1. α-cristobalite SiO2 [P41212]: non-SCC DFTB (tight binding) total-energy difference E − E_I-42d 0.630 meV/atom